Computed values

[vdW-DF2] tetragonal La2AsTe [P4/mmm, no. 123], (110) face, 9.4 Å film (remark: doubtful: it includes the strain energy of another functional's geometry): surface formation energy = 0.5 J m⁻²
[HSE] monoclinic Al3BNP3 [Cm, no. 8], (010) face, 7.0 Å film: computed VBM–CBM gap = 1.9 eV
[r2SCAN+SOC] orthorhombic intermetallic YZr2Ga [Cmcm, no. 63], (110) face, 8.3 Å film: density of states within about 0.2 eV of the Fermi energy = 1.011 states/eV per atom
[HSE] ScPd7As2 [I4/mmm], (100) surface, 8.0 Å film: vacuum work function = 4.5 eV
[HSE] hexagonal SnHf4C2Se [P-6m2, no. 187], S dopant on a Se site (S_Se), 1 in 4: density of states within about 0.4 eV of the Fermi energy = 0.251 states/eV per atom
[PET-OMat-S (machine-learned potential)] hexagonal intermetallic BaSr2Ag6 [P6/mmm, no. 191]: modulus of rigidity (Hill average) = 14.11 GPa, Hill Young's modulus EH = 36.90 GPa, C11 = 62.92 GPa, C12 = 37.36 GPa, C13 = 20.25 GPa, C33 = 32.59 GPa
[optB88-vdW] monoclinic NiSiO3 [C2/c, no. 15]: total magnetic moment per atom = 0.4 μB/atom
[r2SCAN+rVV10] MnCo4 [I4/m]: V/N = 11 Å^3/atom
[HISS] trigonal EuZn2Sb2 (europium zinc antimonide) [P-3m1, no. 164], In dopant on a Zn site (In_Zn), under -2% of biaxial strain in the (0001) plane (on the ordered crystal's own axes), 1 in 12: density of states within about 0.4 eV of the Fermi energy = 0.120 states/eV per atom, electron spin polarization in an energy window around EF = 27.71 %, net spin magnetisation per cell = 42.47 Bohr magnetons, largest local magnetic moment (spin contribution) = 6.946 Bohr magnetons
[GGA-PBEsol] orthorhombic Al3Ga3PAs5 [Pmm2, no. 25], Zn dopant on a Ga site (Zn_Ga) (next to 3 As and 1 P), 1 in 6: computed largest energy gap near the Fermi level = 1.057 eV, computed energy gap between occupied and unoccupied states = 0.000 eV
[GGA-PBEsol] TiNb5Rh4Cu4Al2 [Fmm2]: density of states within about 0.4 eV of the Fermi energy = 0.733 states/eV per atom, mixing energy relative to Ti3Rh2Cu2Al and Nb3Rh2Cu2Al in the Pmm2 structure = -2.781 meV per atom
[LDA] orthorhombic La2SnSe5 (lanthanum tin selenide) [Pbam, no. 55], (100) face, 4.0 Å film: electron affinity χ = 5.4 eV
[GGA-PBEsol] monoclinic MgFeF4 (magnesium iron fluoride) [C2/c, no. 15]: ΔEf = -2.6 eV per atom
[GGA-PBEsol] orthorhombic MnCr2WO8 (manganese chromium tungsten oxide) [Cmmm, no. 65] (remark: not the ground state): density of states within about 0.4 eV of the Fermi energy = 0.440 states/eV per atom, electron spin polarization in an energy window around EF = 44.28 %, modulus of rigidity (Hill average) = 96.43 GPa, Hill Young's modulus EH = 251.2 GPa, largest local magnetic moment (spin contribution) = 2.766 Bohr magnetons, Voigt-Reuss-Hill Poisson ratio ν_VRH = 0.302
[r2SCAN+rVV10] monoclinic intermetallic BaPdIn [C2/m, no. 12], (001) face, 11.4 Å film: density of states within about 0.2 eV of the Fermi energy = 0.572 states/eV per atom
[LDA] CsPtF6 (cesium platinum fluoride), (11-20)-oriented slab, about 8 Å thick (on the ordered crystal's own axes): vacuum work function = 7.9 eV
[WC] tetragonal Ge3N4 [I4_1/amd, no. 141], Nb dopant on a Ge site (Nb_Ge) (4-fold site), 1 in 12 (remark: doubtful: it includes the strain energy of another functional's geometry): substitution energy = -0.5 eV
[r2SCAN-L] monoclinic Ti4TaNb3C8 (titanium tantalum niobium carbide) [C2/m, no. 12], neutral missing Nb atom (v_Nb) (site 1 of 2), 48-atom cell, from the pure elements (remark: doubtful: it includes the strain energy of another functional's geometry): ΔEf = 5.3 eV
[r²SCAN] monoclinic intermetallic Zr2In [C2/m, no. 12], (100) face, 11.5 Å film: vacuum work function = 4.5 eV
[BEEF-vdW] tetragonal ordered Sr2.5Ca0.5Zn2 [P4/mmm, no. 123] (remark: doubtful: it includes the strain energy of another functional's geometry): ΔEf = -0.2 eV per atom
[GGA-PBEsol] tetragonal intermetallic La2AgCu3Al4 [P-4m2, no. 115], neutral La-on-Al antisite (La_Al) (site 1 of 3), 30-atom cell, from the pure elements: ΔEf = 1.6 eV
[GGA-PBEsol] hexagonal MnSe (manganese selenide) [P6_3mc, no. 186], (10-10) face, 3.6 Å film (remark: not the ground state): surface formation energy = 0.4 J m⁻²
[r²SCAN] CaIrO3 [R-3], (0001) surface, 9.7 Å film: surface formation energy = 0.7 J m⁻²
[r²SCAN] CuMnRhSe4 [Imma], As substituting for Se (next to 1 Cu, 2 Mn and 1 Rh), 1 in 16 (remark: not the ground state): substitution energy = 0.9 eV